Simulation summary

Formula; Method; Remark; Result
silicon ditelluride (0001) (P-3m1) contact to scandium nitride (100) (Fm-3m); r²SCAN+rVV10 with HSE06 band edges; this method failed a lab check: a barrier's change between two metals on one substrate; "n-SBH 0.72 eV; p-SBH 0.20 eV"
TaPd2 on GaAs(110); r²SCAN with HSE06 band edges; this method failed its lab check; "n-SBH 0.57 eV; p-SBH 0.65 eV"
lanthanum antimonide (100) (Fm-3m) contact to lithium peroxide (10-12) (P63/mmc); r²SCAN+rVV10 with HSE06 band edges; this method failed a lab check: a barrier's change between two metals on one substrate; "n-SBH 2.29 eV; p-SBH 2.08 eV"
molybdenum dioxide (100) (P42/mnm) contact to calcium stannate (0001) (R-3); r²SCAN+rVV10 with HSE06 band edges; this method failed a lab check: a barrier's change between two metals on one substrate; "n-SBH 3.87 eV; p-SBH 0.93 eV"
tungsten(110) (Im-3m) contact to cadmium selenide (110) (F-43m); r²SCAN+rVV10 with HSE06 band edges; this method failed a lab check: a barrier's change between two metals on one substrate; "n-SBH -0.41 eV; p-SBH 1.80 eV"
CuAu(101) on MgSiN2(100) (β-NaFeO2 structure); r²SCAN+rVV10 with HSE06 band edges; -; n-SBH 3.53 eV
antimony telluride monolayer/nickel ditelluride; r²SCAN+rVV10 with HSE06 band edges; this method failed a lab check: a barrier's change between two contacts, against spectra; "n-SBH 0.069 eV; p-SBH 0.665 eV"
V3Rh in contact with silicon(110); r²SCAN with HSE06 band edges; this method failed its lab check; "n-SBH 0.60 eV; p-SBH 0.52 eV"
Nb5Te4 in contact with silicon(001); r²SCAN with HSE06 band edges; this method failed its lab check; "n-SBH 0.43 eV; p-SBH 0.69 eV"
IrO2 on β-Ga2O3(001); r²SCAN with HSE06 band edges; this method failed its lab check; "n-SBH 1.67 eV; p-SBH 2.52 eV"
I4/mmm WSi2(110) on Pnma BaCu2S2(001); r²SCAN+rVV10 with HSE06 band edges; this method failed a lab check: a barrier's change between two metals on one substrate; "n-SBH 1.38 eV; p-SBH 0.65 eV"
titanium monoxide (20-1) (C2/m) contact to ScAl3C3(0001) (P63/mmc); r²SCAN+rVV10 with HSE06 band edges; this method failed a lab check: a barrier's change between two metals on one substrate; "n-SBH 0.62 eV; p-SBH 0.11 eV"
Sn(100) on BaF2(111) (fluorite structure); r²SCAN+rVV10 with HSE06 band edges; -; n-SBH 3.52 eV
Ca(111) on AlF3(01−12) (rhombohedral trifluoride structure); r²SCAN+rVV10 with HSE06 band edges; -; n-SBH 2.59 eV
yttrium disilicide (10-10) (P6/mmm) contact to BaB2Se6(001) (Cmce); r²SCAN+rVV10 with HSE06 band edges; this method failed a lab check: a barrier's change between two metals on one substrate; "n-SBH 0.95 eV; p-SBH 1.64 eV"
platinum(100) (Fm-3m) contact to scandium vanadate (101) (I41/amd); r²SCAN+rVV10 with HSE06 band edges; this method failed a lab check: a barrier's change between two metals on one substrate; "n-SBH 1.08 eV; p-SBH 3.06 eV"